{"formula": "monoclinic ordered MoS1.5Se0.5", "sg": "Pm", "xc": "r2SCAN+rVV10", "volume [Å³/atom]": 18.7}